First-principles data

[ωB97M-V//r2SCAN+rVV10] BCl3 adsorbed on a free monolayer of MoS2, with one top S in 16 missing, coverage 0.72 per nm², intact (remark: not checked against measurements): adsorption energy, defined as E(adsorbate/surface) − E(surface) − E(free adsorbate) = -0.49 eV
[ωB97M-V//ωB97X-D3(BJ) (ωB97X-V for some structures)] gas-phase reaction Ru(cymene) + Si(OH)4 → RuH(OSi(OH)3)(cymene), second reactant: a molecular model of a silanol, in a model with no Si-H; surface modeled: silica; cymene: p-cymene (remark: not checked against measurements; another of the model's groups binds in the highest saddle, which may lie too low): TS enthalpy relative to isolated reactants (triplet surface, T = 298 K) = 18.0 kJ/mol
[PBE0-D3(BJ) on r2SCAN+rVV10 geometries] hydrogenated amorphous SiCN with 39 atomic percent hydrogen (simulated as Si36N22C28H54), reaction Si-H + HF → Si-F + H2 of one molecule with one Si-H bond, one site selected as typical, initial bond length 1.49 Å, attacked Si linked to 1 H and 3 C, leaving-group H to 1 Si (remark: the same calculation in r2SCAN+rVV10 missed its lab check on reaction energies; the glass is a bond-switching model): ΔE_rxn (vs. free molecule + empty glass, by-product removed to the gas phase, negative = favourable) = -1.30 eV
[ωB97X-D3(BJ)] the product complex of the gas-phase abstraction VOCl3 + H → VOCl2 + HCl, doublet: V–Cl separation for the bond that undergoes scission in the reaction = 2.46 Å, Mayer bond order of the V–Cl bond broken in the reaction = 0.43, r_H–Cl (bond formed during the reaction) = 1.29 Å, Mayer bond order (MBO) of the H–Cl bond created during the reaction = 0.92
[PBEsol on HSE06 geometries] 4H-SiC, hydrogen–phosphorus defect pair (H_i–P_Si), 4H polytype, charge +1, spin 1/2, on the hexagonal site of Si, about C3v symmetry, nucleus: Si with 4 C at 1.87 to 1.92 Å, 3.15 Å from the atom with the most spin, mean of 6 alike (remark: this charge is never the stable one; the isotropic part lacks core polarization): ²⁹Si isotropic hyperfine coupling constant = -7.30 MHz, anisotropic ²⁹Si hyperfine constant b (A∥ = a + 2b) = -1.40 MHz
[ωB97X-D3(BJ)] gaseous Mg(NH2), name: amidomagnesium: magnesium–nitrogen distance = 1.900 Å
[LAK on r2SCAN geometries] amorphous InGaZnO_x (In/Ga/Zn molar ratio 3/1/1), O atom (bonded to 2 In and 1 Ga; 2.78 Å from the defect) at interstitial H (charge +1; as a hydroxyl; nearest metals Zn at 2.4 Å, In at 2.6 Å, Ga at 2.7 Å, In at 3.1 Å and In at 3.1 Å) (remark: such values missed their lab check; a learned potential made the glass): ¹⁷O NMR quadrupolar coupling parameter C_Q = 3.43 MHz
[r2SCAN] amorphous Ga-Zn mixed oxide with a molar Ga-to-Zn ratio of 5:1, O atom (bonded to 3 Ga; 3.85 Å from the defect) at interstitial H (charge +1; as a hydroxyl; nearest metals Zn at 2.4 Å, Ga at 2.6 Å, Ga at 2.6 Å, Zn at 2.8 Å and Zn at 2.8 Å) (remark: not checked against measurements; a learned potential made the glass; without the cell's charged background, about 0.2 eV higher per unit of positive charge; with the core hole its sign may differ): initial-state O 1s core-level shift (CLS) from the mean O binding energy in the defect-free film = -0.28 eV, O 1s BE shift (initial state only, same atom, defective minus pristine) = 0.02 eV
[PBEsol ΔSCF on r2SCAN+rVV10 geometries] gaseous tetraisopropoxotitanium (Ti(OiPr)4), C atom (bonded to 3 H and C; one of 8 alike), isolated gas-phase molecule: C 1s BE (vs. E_vac, one-point calibration to experiment) = 290.15 eV, EB(C 1s) − EB(C 1s of C bonded to 4 H in gas-phase CH4) = -0.69 eV
[r2SCAN with semicore states] amorphous In-Zn mixed oxide with a molar In-to-Zn ratio of 1:2, O atom (bonded to 1 In and 3 Zn at 1.92 to 2.18 Å), pristine, quenched model 1 (remark: such values missed their lab check; a learned potential made the glass): ¹⁷O NMR quadrupolar coupling parameter C_Q = -2.66 MHz
[rev-vdW-DF2//r2SCAN+rVV10] GaN (0001) face covered with adsorbed hydrogen, reaction NH3(g) + H* → NH2* + H2(g) (exchange with a surface group; the molecule's H atom bonds to the surface group's H atom, and the rest of the molecule stays on the surface) at a surface Ga atom, H-covered to 0.75 monolayer, 1.05 nm² periodic surface cell (remark: not checked against measurements): E_ads of the unreacted molecule (negative = bound) = -1.78 eV, E(separated products) − E(separated reactants) = -0.42 eV, reaction energy from separated reactants to adsorbed products, before desorption = -0.58 eV, desorption energy of the gas-phase product = 0.16 eV
[r2SCAN+rVV10] monoclinic (P21/c) ZrO2 with Gd on 18.8% of the cation sites and compensating vacancies on 4.69% of the O sites, stress-free, one quasi-random Zr26Gd6O61 cell (remark: not checked against measurements): minimum pseudocubic lattice parameter = 5.217 Å, median of the three pseudocubic lattice parameters = 5.246 Å, max(apc, bpc, cpc) = 5.351 Å
[HSE06 on r2SCAN geometries] 3C-SiC (F-43m) with Sb on 3.7% of the C sites (1.8×10²¹ cm⁻³), periodic array of neutral dopants, at the undoped r2SCAN lattice, no spin-orbit coupling (remark: not checked against measurements; the valence band edge is ill-defined): calculated mean energy of the in-gap dopant band (VBM = 0) = 0.49 eV, calculated minimum energy E_min of the impurity-derived gap states (vs. VBM) = 0.05 eV, calculated top of the impurity band in the band gap, measured from the valence band maximum = 0.77 eV, filling fraction of the dopant-induced band in the gap = 100 %, in-gap IB weight on Sb = 34 %, contribution from the neighbours of Sb to the impurity band in the band gap = 14 %
[DD-r2SCAN] cubic C (Fd-3m), nickel substitutional (NiC), net magnetization 3 μB (q = -1), 2 μB (q = -2) (remark: such values missed their lab check): relaxation energy in charge state -1, from the equilibrium geometry of charge state -2 = 0.22 eV, Huang–Rhys factor on the q = -1 potential energy surface, starting from the q = -2 structure = 4.9, ħω_eff, charge state q = -1, along the -1/-2 configuration coordinate = 45 meV, relaxation energy in charge state -2, from the equilibrium geometry of charge state -1 = 0.19 eV, Huang–Rhys factor on the q = -2 potential energy surface, starting from the q = -1 structure = 4.3, ħω_eff, charge state q = -2, along the -1/-2 configuration coordinate = 44 meV
[optB88-vdW//rev-vdW-DF2] the reaction Mo(NH)Cl3* → MoCl3* + NH* on Mo/N-terminated β-Mo2N(001) (remark: the same calculation in rev-vdW-DF2 missed its lab check; the program warned about an electronic state; a much lower path may exist): reaction barrier measured from the adsorbed reactant = 1.26 eV
[r2SCAN+rVV10] MeSO3H adsorbed on bare Ru(0001), coverage 0.99 per nm², intact (remark: at best metastable, as a reacted form is lower in r2SCAN+rVV10): shortest bond length between an O atom of the adsorbate and an Ru atom of the surface = 2.29 Å, largest change in O-H bond length on adsorption = 0.055 Å, largest change in S-O bond length on adsorption = -0.052 Å, largest change in S-C bond length on adsorption = -0.015 Å
[HSE06-D3//r2SCAN+rVV10] HNMe2 adsorbed on bare In0.5Ga0.5As(110), 0.69 intact molecules per nm² (remark: the same calculation in r2SCAN+rVV10 missed its lab check; the alloy is an ordered stand-in): adsorption energy, defined as E(adsorbate/surface) − E(surface) − E(free adsorbate) = -1.50 eV
[one-shot HSE06 on r2SCAN+rVV10 orbitals and geometries] free-standing (001)-cut membrane of rutile-structured TiO2 (P42/mnm) comprising 10 cationic layers, bare slab subjected to a biaxial strain of +2% (remark: this method missed its lab check; the k-mesh can miss a band edge): ionisation potential from the bulk valence band maximum at the higher-vacuum-level face = 6.60 eV, ionization energy (IE) from the bulk VBM to the lower of the two faces' vacuum levels = 6.56 eV
[r2SCAN] interstitial H in an Mo(110)-electroded amorphous Al2O3 stack with an areal O excess of 6.2 nm⁻², 5.0 Å from the electrode's outer plane at interface 1, in the amorphous Al2O3, 8.9×10¹³ per cm² (remark: one site in one model): number of electrons the electrode gains from the defect, from Bader analysis = 0.30, Bader charge on H = 0.61 e, nearest-neighbor distance of the H atom, to O = 0.970 Å
[LDA on r2SCAN+rVV10 geometries] unsupported 6-cation-layer HfO2 (101) slab cleaved from the tetragonal P42/nmc phase, Mg in the cation layer nearest the surface, 1 Mg-for-Hf substitution and 1 missing O per 45 Å² cell, nothing adsorbed, axes of the 3.6 × 3.6 × 5.2 Å cell (remark: the same calculation in r2SCAN+rVV10 missed its lab check; includes the doped film's leaving its phase; includes the doped film's leaving its phase with the dopants in the middle): segregation energy from the film's middle (negative if favorable) = -0.896 eV per Mg
[r2SCAN] amorphous In-Ga mixed oxide with a molar In-to-Ga ratio of 2:1, O atom (neighbours Ga at 1.90 Å (which has 5 O), Ga at 1.91 Å (4 O), In at 2.25 Å (6 O), In at 2.43 Å (6 O); 3.97 Å from the defect) at an O vacancy (charge +2; the missing O was bonded to 1 In and 2 Ga; nearest metals Ga at 2.1 Å, In at 2.4 Å, Ga at 2.6 Å, In at 3.3 Å and In at 3.3 Å) (remark: such values missed their lab check; a learned potential made the glass; the sign means little, as η is near 1): ¹⁷O NMR quadrupolar coupling parameter C_Q = 3.32 MHz, EFG asymmetry parameter η = 0.93
[ωB97X-D3(BJ)] the gas-phase ligand exchange Rh(CH2CHCH2)3 + BCl3 → Rh(CH2CHCH2)2Cl + BCl2CH2CHCH2: d(Rh–Cl) of the new bond in the first product = 2.34 Å, first-product Mayer bond order for the newly created Rh–Cl bond = 0.78, Hirshfeld atomic charge of rhodium in product 1 = 0.38 e, newly formed B–C bond distance in product 2 = 1.57 Å, second-product Mayer bond order for the newly created B–C bond = 1.14, B Hirshfeld charge (product 2) = 0.18 e
[HSE06 on r2SCAN+rVV10 geometries] a free-standing (101) film of 2 cation layers cut from polar orthorhombic (Pmn21) HfO2, indexed on a 3.4 × 5.1 × 3.8 Å cell, bare, faces named by its polarization as cut (remark: not checked against measurements): parent-crystal ΔE vs. bulk monoclinic (P21/c) = 135.6 meV per cation
[PBEsol] Al-site Ru at the [1-10] symmetric tilt Σ3 (111) grain boundary in CsCl-type RuAl, antisite areal density 1/0.62 nm⁻² (remark: not checked against measurements; the fracture surfaces are metastable): Rice-Wang embrittlement energy per antisite atom, negative if embrittling, antisite atom left where cleavage leaves it = 0.27 eV